Simulation summary

DFT (r2SCAN) predicts that LaAu6 [C2/c, #15] has a cell length a of 7.902 angstrom, a unit-cell parameter b of 7.927 angstrom and a c-axis lattice parameter of 9.121 angstrom.